ScAsO4 (Cmcm), 300 K
functional: DFT (r2SCAN)
median heat-carrier MFP: 32 nm
median vg (heat carriers): 3.2 km/s
median relaxation time τ of the heat carriers: 9.2 ps